Simulation summary

crystal & case & method & remark & longitudinal sound velocity v33^D [km s⁻¹] \\
\hline
Ga₀.₇₅Sc₀.₂₅N (wurtzite), B content 16.7% of cation sites & zero external stress, random alloy modelled by one Ga₂₈Sc₁₂B₈N₄₈ SQS & r2SCAN+rVV10 & not checked against measurements & 7.53 \\